Computed values

We ran HSE06 on a defect pair of lanthanum at the hafnium position and hydrogen in an interstitial position (La_Hf–H_i) in monoclinic hafnium dioxide (total magnetic moment 0 μB for q = 0 and 1 μB for q = -1) (remark: one charge is never the lowest (negative U)) and found that its configuration-coordinate difference ΔQ between the q = 0 and q = -1 equilibrium geometries is 2.24 amu^½ Å and its largest shift in atomic position between the relaxed 0 and -1 charge states is 0.17 Å.